DFT results

Task: estimate the DD-PBE0 on r2SCAN+rVV10 geometries result for TiO₂ (anatase, 8 f.u.) with 1 of the Ti sites occupied by Pb and 1 of the O sites vacant (lowest-energy arrangement identified, zero stress, space group Cm (No. 8)) (remark: not checked against measurements; the anatase cell is partly reconstructed).
Answer: calculated Eg 3.46 eV

Q: What does HSE06 give for monoclinic (P21/c) HfO2 with Sc on 3.12% of the cation sites and H on 1.56% of the anion sites (stress-free, one quasi-random Hf31ScO63H cell) (remark: not checked against measurements)?
A: The calculated Eg (counting any defect levels) is 5.75 eV.

Task: estimate the HSE06 on r2SCAN+rVV10 geometries result for perovskite SrTiO3 with 1 Zr for Ti in 4 formula units ((001) film clamped to the lattice of SrVO3, space group P4) (remark: not checked against measurements; for one orientation of the dopants).
Answer: calculated Eg 3.80 eV

Task: estimate the HSE06 on r2SCAN+rVV10 geometries result for the polar Pca2₁ phase of HfO₂ with 12.5 cat.% Y and F on 6.25% of anion sites (stress-free, one Hf₂₈Y₄O₆₀F₄ SQS, most favourable unconstrained ferroelectric reversal path identified in a cell of 32 f.u.).
Answer: calculated Eg (at the transition state) 6.02 eV

Task: estimate the HSE06 on r2SCAN+rVV10 geometries result for wz-Al₀.₆₇Sc₀.₃₃N:Mg,Ti with 2.08% Mg and 2.08% Ti as percentages of all cation sites (relaxed lattice parameters and positions (zero stress), one Al₃₀Sc₁₆TiMgN₄₈ SQS, no configurational averaging) (remark: this method missed its lab check).
Answer: calculated Eg (counting any defect levels) 4.25 eV

Q: What does G0W0@r2SCAN on r2SCAN+rVV10 geometries give for HfO₂, polar orthorhombic phase (Pca21) (fully relaxed cell)?
A: The calculated Eg is 6.47 eV.

Task: estimate the HSE06 on r2SCAN+rVV10 geometries result for polar orthorhombic (Pca21) HfO2 with Gd on 6.25% of the cation sites and compensating vacancies on 1.56% of the O sites ((001) film at +1% biaxial strain, one quasi-random Hf30Gd2O63 cell) (remark: not checked against measurements; 4f levels left out).
Answer: calculated Eg (counting any defect levels) 4.91 eV

Task: estimate the r2SCAN+rVV10 result for rock salt AlN with Mg on 25% of the cation sites and Mo on 8.33% of the cation sites (stress-free, one quasi-random Al32Mg12Mo4N48 cell) (remark: the same calculation in HSE06 missed its lab check).
Answer: calculated Eg (counting any defect levels) 0.93 eV

Task: estimate the r2SCAN+rVV10 result for polar orthorhombic (space group No. 29, Pca2_1) Hf₀.₅Zr₀.₅O₂ containing Nb on 12.5% of cation sites and compensating cation-site vacancies on 3.12% of cation sites (relaxed lattice parameters and positions (zero stress), one Zr₁₄Hf₁₃Nb₄O₆₄ SQS, no configurational averaging) (remark: not checked against measurements).
Answer: calculated Eg (counting any defect levels) 3.32 eV

Task: estimate the HSE06 on r2SCAN+rVV10 geometries result for the 180° domain wall on (10-10) in wurtzite AlN (the zigzag inversion boundary IDB*, at +5% biaxial strain across the polar axis) (remark: not checked against measurements; small changes of the gap are unreliable).
Answer: calculated Eg (of a single domain, on the supercell's k-mesh) 4.60 eV, calculated Eg (with the walls, on the supercell's k-mesh) 4.51 eV, VBM shift relative to a single domain 0.06 eV and Ec − Ec(single domain) -0.03 eV

Q: What does HSE06 on r2SCAN+rVV10 geometries give for rs-AlN with 41.7 cation% Er (relaxed lattice parameters and positions (zero stress), one Al₂₈Er₂₀N₄₈ SQS, no configurational averaging) (remark: this method missed its lab check; 4f levels left out)?
A: The calculated Eg (counting any defect levels) is 2.46 eV.

Q: What does rev-vdW-DF2 with spin-orbit coupling give for a stack of MoSe2, WSe2 and WSe2 (bottom to top) in AbA BaB AcA stacking (sites lettered from the bottom, anions in capitals, strained to a common lattice) (remark: not checked against measurements)?
A: The calculated Eg is 0.90 eV.

Task: estimate the HSE06 on r2SCAN+rVV10 geometries result for charge-compensated Gd/Ti co-doped polar orthorhombic Hf₀.₅Zr₀.₅O₂ (Pca2_1) with Gd on 6.25% and Ti on 3.12% of cation sites and vacancies on 1.56% of O sites (stress-free, single Zr₁₅Hf₁₄Gd₂TiO₆₃ special quasirandom structure, collective polarization reversal through the Pbcm intermediate with oxygen crossing the cation planes) (remark: 4f levels left out).
Answer: calculated Eg (at the transition state) 4.51 eV

Task: estimate the HSE06 on r2SCAN+rVV10 geometries result for wurtzite GaN with 45.8% Sc on the cation sublattice (relaxed lattice parameters and positions (zero stress), one Ga₂₆Sc₂₂N₄₈ SQS, no configurational averaging) (remark: this method missed its lab check).
Answer: calculated Eg (counting any defect levels) 3.89 eV

Task: estimate the HSE06 on r2SCAN+rVV10 geometries result for a 4-monolayer-thick WS₂ film with AbA BcB CaC BcB stacking order (anion positions in capital letters, lowest atomic plane first) (remark: not checked against measurements).
Answer: calculated Eg 1.68 eV

Task: estimate the HSE06 on r2SCAN+rVV10 geometries result for Sr-doped polar orthorhombic ZrO₂ (Pca2₁) with Sr on 3.12% of cation sites and charge-compensating vacancies on 1.56% of O sites ((001) film, -2% biaxial strain, one Zr₃₁SrO₆₃ SQS) (remark: not checked against measurements).
Answer: calculated Eg (counting any defect levels) 5.17 eV

Q: What does HSE06 on r2SCAN+rVV10 geometries give for wurtzite MgO with 6 Be for Mg in 16 formula units (one special quasirandom structure, stress-free, space group P1) (remark: not checked against measurements; the wurtzite cell's phonons weren't tested)?
A: The calculated Eg is 5.85 eV.

Q: What does r2SCAN+rVV10 give for wurtzite Al₀.₆₇Sc₀.₃₃N with 2.08% In on the cation sublattice (relaxed lattice parameters and positions (zero stress), one Al₃₁Sc₁₆InN₄₈ SQS, no configurational averaging) (remark: the same calculation in HSE06 missed its lab check)?
A: The calculated Eg (counting any defect levels) is 3.78 eV.

Q: What does PBEsol give for a perovskite superlattice with SrTiO₃ and BaZrO₃ layered parallel to the (001) plane (cation planes per layer: 1/1, stress: zero, SG Pc) (remark: not checked against measurements)?
A: The calculated Eg is 2.74 eV.

Task: estimate the HSE06 on r2SCAN+rVV10 geometries result for rutile TiO2 with 2 Al for Ti and 1 Mo for Ti in 8 formula units (lowest arrangement found, stress-free, space group Imm2) (remark: not checked against measurements).
Answer: calculated Eg 2.94 eV

Q: What does HSE06 on r2SCAN+rVV10 geometries give for polar orthorhombic (Pca21) HfO2 with Ce on 6.25% of the cation sites ((001) film at +2% biaxial strain, one quasi-random Hf30Ce2O64 cell) (remark: not checked against measurements)?
A: The calculated Eg (counting any defect levels) is 3.86 eV.

Q: What does HSE06 on r2SCAN+rVV10 geometries give for P21/c-phase ZrO₂ with 6.25% of cation sites Gd, 3.12% of cation sites Ge and 1.56% of O sites vacant to compensate charge (relaxed lattice parameters and positions (zero stress), one Zr₂₉Gd₂GeO₆₃ SQS, no configurational averaging) (remark: not checked against measurements; 4f levels left out)?
A: The calculated Eg (counting any defect levels) is 5.22 eV.

Q: What does LDA give for antipolar orthorhombic (Pbca) ZrO2 with Sc on 6.25% of the cation sites and F on 3.12% of the anion sites (stress-free, one quasi-random Zr30Sc2O62F2 cell) (remark: not checked against measurements)?
A: The calculated Eg (counting any defect levels) is 3.83 eV.

Q: What does HSE06 on r2SCAN+rVV10 geometries give for La-doped polar orthorhombic HfO₂ (Pca2₁) with La on 6.25% of cation sites and charge-compensating vacancies on 1.56% of O sites (unstressed, one Hf₃₀La₂O₆₃ SQS, uniform polarization inversion, polar → tetragonal → reversed polar) (remark: the tetragonal structure is distorted)?
A: The calculated Eg (at the transition state) is 5.81 eV.

Task: estimate the DD-PBE0 on r2SCAN+rVV10 geometries result for TiO₂ (anatase) with mixed substitutional and interstitial Mg doping (1 in place of Ti and 1 interstitial per 8 f.u.) (relaxed to zero stress, lowest-energy configuration sampled, SG P1) (remark: not checked against measurements).
Answer: calculated Eg 3.61 eV

Q: What does HSE06 on r2SCAN+rVV10 geometries give for wurtzite AlN with 45.8% Sc on the cation sublattice (stress-free, one Al₂₆Sc₂₂N₄₈ SQS, most favourable unconstrained ferroelectric reversal path identified in a cell of 48 f.u.) (remark: the saddle is unconfirmed)?
A: The calculated Eg (at the transition state) is 2.49 eV.

Task: estimate the DD-PBE0 on r2SCAN+rVV10 geometries result for rock-salt MgO with 2 Be for Mg in 16 formula units (one quasi-random cell, (111) film at 0% biaxial strain, space group Cm) (remark: not checked against measurements).
Answer: calculated Eg 7.84 eV

Q: What does HSE06 on r2SCAN+rVV10 geometries give for wurtzite GaN with 33.3% Sc on the cation sublattice ((0001) film, -2% biaxial strain, one Ga₃₂Sc₁₆N₄₈ SQS, lowest-barrier unconstrained switching path found, 48 f.u.)?
A: The calculated Eg (at the transition state) is 3.46 eV.

Q: What does r2SCAN give for AlN, layered hexagonal, buckling suppressed by constraint, Hf dopant on 12.5% and compensating V_cation on 4.17% of cation sites (relaxed lattice parameters and positions (zero stress), one Al₄₀Hf₆N₄₈ SQS, no configurational averaging) (remark: the same calculation in HSE06 missed its lab check)?
A: The calculated Eg (counting any defect levels) is 2.92 eV.

Task: estimate the DD-PBE0 on r2SCAN+rVV10 geometries result for perovskite-type SrHfO₃ in which calcium replaces 4 of the strontium atoms in 8 formula units (one quasi-random cell, stress-free, space group Pm) (remark: not checked against measurements).
Answer: calculated Eg 6.52 eV

Q: What does HSE06 on r2SCAN+rVV10 geometries give for wz-AlN:Ca,Ta with 16.7% Ca and 8.33% Ta as percentages of all cation sites (relaxed lattice parameters and positions (zero stress), one Al₃₆Ca₈Ta₄N₄₈ SQS, no configurational averaging) (remark: this method missed its lab check)?
A: The calculated Eg (counting any defect levels) is 2.81 eV.

Task: estimate the HSE06 on r2SCAN+rVV10 geometries result for (Ca, Ta) co-doped layered hexagonal GaN with 4.17% Ca and 2.08% Ta on the cation sites, layers held flat (relaxed lattice parameters and positions (zero stress), one Ga₄₅Ca₂TaN₄₈ SQS, no configurational averaging) (remark: this method missed its lab check).
Answer: calculated Eg (counting any defect levels) 2.61 eV